DFT results

Q: What does DFT-HSE06 give for a Ta-on-Hf substitution paired with a Mg-on-Hf substitution in HZO (Pc) (polar orthorhombic phase, Hf and Zr in alternate (001) planes, charge 0, spin 1/2, about C1 symmetry, nucleus: O with 2 Zr at 2.05 to 2.13 Å and 1 Hf at 2.15 Å, 2.8 Å from the atom with the most spin)?
A: The oxygen-17 hyperfine interaction tensor eigenvalue closest to zero is -1.11 MHz, the principal component of A(¹⁷O) with the second-largest magnitude is -1.21 MHz, the principal component of A(¹⁷O) with the largest absolute value is -13.1 MHz and the core-polarization contribution to the ¹⁷O isotropic hyperfine coupling constant is 3.08 MHz.

Q: What does DFT-HSE06 give for a Ni-on-Al substitution in alpha-alumina (charge -2, spin 1/2, about C1 symmetry, nucleus: O with 3 Al at 1.78 to 1.86 Å and 1 Ni at 1.98 Å, 1.98 Å from the atom with the most spin)?
A: The oxygen-17 hyperfine interaction tensor eigenvalue closest to zero is -6.60 MHz, the principal component of A(¹⁷O) with the second-largest magnitude is -7.44 MHz, the principal component of A(¹⁷O) with the largest absolute value is -15.2 MHz and the core-polarization contribution to the ¹⁷O isotropic hyperfine coupling constant is 1.01 MHz.